According to r²SCAN, V2WFe (Pmma) has a shortest V–Fe distance of 2.51 angstrom and a shortest V–W distance of 2.60 angstrom. At the r²SCAN level, Pd₇AgAu₄ (#2) shows a shortest Pd–Au distance of 2.80 angstrom, a nearest-neighbour spacing d(Pd–Pd) of 2.80 angstrom and a shortest Pd–Ag distance of 2.81 angstrom. According to r²SCAN, TiPtCu₂ (#11) has a shortest Ti–Pt distance of 2.52 angstrom and a nearest-neighbour spacing d(Cu–Cu) of 2.58 angstrom. According to r²SCAN, V₃Fe₅ (#229) has a nearest-neighbour spacing d(Fe–Fe) of 2.51 angstrom and a shortest V–Fe distance of 2.51 angstrom. According to r²SCAN, FeNi₂ (#71) has a nearest-neighbour spacing d(Ni–Ni) of 2.47 angstrom and a shortest Fe–Ni distance of 2.48 angstrom. At the r²SCAN level, KOCN (Ima2) shows a shortest C–N distance of 1.19 angstrom, a shortest C–O distance of 1.22 angstrom and a shortest K–N distance of 2.90 angstrom. According to r²SCAN, Ca3Mg4Cu2 (C2/m) has a shortest Mg–Cu distance of 2.66 angstrom and a shortest Ca–Cu distance of 2.91 angstrom. According to r²SCAN, ZrNb₂Ir (#216) has a nearest-neighbour spacing d(Nb–Nb) of 2.83 angstrom, a shortest Zr–Ir distance of 2.83 angstrom and a shortest Zr–Nb distance of 2.83 angstrom. At the r²SCAN level, YbCu2 (Imma) shows a nearest-neighbour spacing d(Cu–Cu) of 2.46 angstrom and a shortest Yb–Cu distance of 2.92 angstrom. At the r²SCAN level, Ce₂Sn₅ (#65) shows a nearest-neighbour spacing d(Sn–Sn) of 3.02 angstrom and a shortest Ce–Sn distance of 3.27 angstrom. According to r²SCAN, MgCd₂O₃ (#164) has a shortest Mg–O distance of 2.17 angstrom and a shortest Cd–O distance of 2.32 angstrom. At the r²SCAN level, LaInO₃ (#11) shows a shortest In–O distance of 2.06 angstrom and a shortest La–O distance of 2.34 angstrom.